Simulation summary

Q: What does transition-state theory on r²SCAN+rVV10 with PBEsol's prefactor give for a chlorine adatom on rhodium (110) (remark: this method missed its lab check on barriers; the slab's magnetism may be an artefact)?
A: The rate per path of hopping in the easiest direction (25 °C) is 6.2e+08 s⁻¹, the rate per path of hopping in the easiest direction (100 °C) is 3.8e+09 s⁻¹, the rate per path of hopping in the easiest direction (250 °C) is 3.1e+10 s⁻¹ and the rate per path of hopping in the easiest direction (400 °C) is 9.8e+10 s⁻¹.